Simulation summary

Task: estimate the HSE06 result for Cr(Sb) (3-fold site) in Sb4Te3 [R-3m, no. 166] (1 out of 16) (remark: doubtful: it includes the strain energy of another functional's geometry).
Answer: substitution energy 0.63 eV

Task: estimate the HSE06 result for Ga2ScAlO6 [R3, no. 146].
Answer: mean electron effective mass 0.38 m_e

Task: estimate the PET-OMat-S (machine-learned potential) result for Sr5Zn2 [C2/c, no. 15].
Answer: lowest optical phonon at the zone centre (negative if imaginary) 39.88 cm⁻¹

Task: estimate the PBEsol result for TaNb2MoW2 [C2/m, no. 12].
Answer: density of states within about 0.4 eV of the Fermi level 0.701 states/eV per atom and energy of mixing from TaNb2Mo3 and TaNb2W3 in the P2/m structure -1.670 meV/atom